Computed values

| formula | space group | case | theory | remark | result |
|---|---|---|---|---|---|
| WCr4 | I4/m | neutral H in an interstitial position, calculated in a cell of 25 atoms | HSE06 hybrid DFT | - | average DOS within approximately ±0.4 eV of the Fermi level 0.434 states/eV per atom |
| Y3PSe2 | - | (10-10) slab, ~14 Å thick ({211} of the parent cubic lattice) | HISS | - | vacuum work function 3.44 eV |
| Pd6Cu2Ge | P-62m | - | r2SCAN meta-GGA | - | average DOS within approximately ±0.2 eV of the Fermi level 0.421 states/eV per atom |
| ZrRhAs | P-62m | (10-10)-oriented surface, 17.2 Å thick | HSEsol | doubtful: the cell's symmetry or starting geometry may have kept it from a lower structure | vacuum work function 3.56 eV |